compound	method	remark	result
Ru_W-V_Se defect pair in a free-standing 2H-WSe2 monolayer	rev-vdW-DF2	not checked against measurements	formation energy when neutral (from hcp Ru, bcc W and solid Se) 3.46 eV
substitutional vanadium (V on W) in free-standing 1L 2H-WS2	r2SCAN+rVV10	a lower bound, as the guest's own compounds aren't counted; not checked against measurements	E_form of the neutral defect, W-rich, V reference: bcc bulk -0.05 eV; E_form of the neutral defect, S-rich, V reference: bcc bulk -2.60 eV
oxygen occupying one sulfur site in a single layer of 2H-MoS2 in vacuum with both in-plane lattice constants expanded by 4%	HSE06	a lower bound, as the guest's own compounds aren't counted; not checked against measurements	E^f(q = 0) at the Mo-rich limit, O chemical potential set by gaseous O2 -1.88 eV; E^f(q = 0) at the S-rich limit, O chemical potential set by gaseous O2 -0.49 eV
Pd on Mo's site in free-standing monolayer 2H-MoTe2	HSE06	a hybrid suits the metal reservoir poorly; a lower bound, as the guest's own compounds aren't counted; not checked against measurements	formation energy of the neutral defect under Mo-rich conditions, with μ_Pd referenced to fcc Pd 1.85 eV; formation energy of the neutral defect under Te-rich conditions, with μ_Pd referenced to fcc Pd 0.85 eV
B-site C substitutional in a freestanding hexagonal BN sheet	rev-vdW-DF2	a lower bound, as the guest's own compounds aren't counted; not checked against measurements	neutral-defect formation energy (boron-rich, C from graphite) 4.31 eV; neutral-defect formation energy (nitrogen-rich, C from graphite) 1.76 eV